Computed values

When rhombohedral Ge3As2Se6 [R-3m, #166] is calculated with r2SCAN + spin-orbit coupling (remark: The undoped crystal's own electrons and holes change the coefficient by 10 μV/K or more up to 10¹⁹ per cm³ at 600 K and up to 10²⁰ at 900 K, and the second set's often at heavier doping and lower temperature too. Those values hang on the gap, and on giving electrons and holes the same relaxation time. r2SCAN usually makes a gap too narrow. HSE06 gives these bands a gap of 0.54 eV), the σaa/τ at zero doping and T = 300 K is 0.010 ×10¹⁸ per Ω m s, the σaa/τ at zero doping and T = 600 K is 0.63 ×10¹⁸ per Ω m s and the σaa/τ at zero doping and T = 900 K is 2.9 ×10¹⁸ per Ω m s. When orthorhombic zirconium selenide (ZrSe) [Pnma, #62] is calculated with r²SCAN, the Zr RMS displacement per axis at 0 K is 0.035 angstrom and the Se RMS displacement per axis at 0 K is 0.038 angstrom. When cotunnite-type CaH2 [Pnma] is calculated with r²SCAN, the vibrational Helmholtz free energy at 50 K is 120 meV/atom, the vibrational Helmholtz free energy at 100 K is 119 meV/atom, the vibrational Helmholtz free energy at 200 K is 114 meV/atom, the vibrational Helmholtz free energy at 298 K is 104 meV/atom, the vibrational Helmholtz free energy at 600 K is 49 meV/atom and the vibrational Helmholtz free energy at 1000 K is -71 meV/atom. When p-type carriers in double perovskite Ba2DySbO6 is calculated with HSE, the Seebeck coefficient S at T = 900 K and doping concentration 1e+18 cm⁻³ is 846 μV/K, the Seebeck coefficient S at T = 900 K and doping concentration 1e+19 cm⁻³ is 648 μV/K, the Seebeck coefficient S at T = 900 K and doping concentration 1e+20 cm⁻³ is 450 μV/K and the Seebeck coefficient S at T = 900 K and doping concentration 1e+21 cm⁻³ is 251 μV/K.